1. thermal ALD of Ru on Ru(0001) from RuO4, then CH3CH(CH3)OH, doses: 10 Pa for 2 s then 100 Pa for 10 s, with 5 s purges: a mean-field microkinetic model on rev-vdW-DF2 (worse than guessing on published processes) (remark: this model missed its lab check; no growth of Ru, with solid RuO2 favoured; that may be false, as this functional puts deposition too far uphill) net Ru growth per cycle (100 °C) 0.00 atoms/nm², net Ru growth per cycle (200 °C) 0.00 atoms/nm², net Ru growth per cycle (300 °C) 0.00 atoms/nm², net Ru growth per cycle (400 °C) 0.00 atoms/nm²